Calculations on gray Se (ε_biax = -1.5% in the (10-10) plane) with HSE06+D3 yield a calculated bandgap of 2.1 eV. As measured, unstrained Se (P3121) has a band gap of 1.8 eV (298 K).
With B1WC, we obtain for ordered Mg0.5Zn0.5Se (No. 156) a calculated bandgap of 2.6 eV.